The band of the C-H stretch of CH3 bonded to Ru and Si (the highest in wavenumber of 3 such; 2 modes per cell) at the reacting site before the step Cl* + SiMe3* → SiMe3Cl (earlier: SiMe3Cl dissociates at its bond to Cl) on bare Ru(0001) surface (1.0 nm² cell) was studied in r2SCAN+rVV10 (remark: not checked against measurements), where its per-cell infrared absorption intensity for light polarized normal to the surface equals 5.0 km/mol.
Within HSE06, the $\mathrm{W_{Hf}}$-$\mathrm{H_{i}}$ associate in HZO (Pc) (net spin 1 μB at charge -2 and 0 μB at charge -3, in a metastable form at charge -2) is found to have a generalized coordinate change ΔQ, charge states -2/-3 of 2.83 amu^½ Å and a largest single-atom relaxation between charge states -2 and -3 of 0.32 angstrom.